{"compound": "La2Be2SiO7", "space_group": "P-421m", "method": "r2SCAN meta-GGA", "m*_DOS (electrons) [m_0]": 11, "effective DOS Nc (T = 300 K) [per cm³]": 9.5e+20, "energy difference between the first and second conduction bands [eV]": 0.00, "hole effective mass mp* [m_0]": 2.8, "mh* (DOS) [m_0]": 2.6, "valence band effective density of states Nv at room temperature [per cm³]": 1e+20}
{"compound": "thulium(III) sulfide", "space_group": "R-3c", "method": "r2SCAN shifted to the HSE06 gap", "refractive index n (λ → ∞)": 2.34, "high-frequency dielectric constant": 5.48, "refractive index at a wavelength of 589 nm": 2.46, "optical anisotropy Δn in the long-wavelength limit": 0.027, "Δn(589 nm)": 0.031, "Abbe number": 15}
{"compound": "La₂Zn₃Al₆", "space_group": "P-62m", "method": "r2SCAN meta-GGA", "size of the Zn NMR quadrupolar coupling CQ [MHz]": 1.58, "frequency of the uppermost Zn NQR line [MHz]": 0.434}
{"compound": "BaGaBi", "space_group": "P3m1", "method": "r2SCAN+rVV10", "single-crystal elastic constant C11 [GPa]": 66.2, "single-crystal elastic constant C12 [GPa]": 21.0, "single-crystal elastic constant C13 [GPa]": 27.0, "single-crystal elastic constant C33 [GPa]": 49.5, "single-crystal elastic constant C44 [GPa]": 30.5, "single-crystal elastic constant C14 [GPa]": -14.6}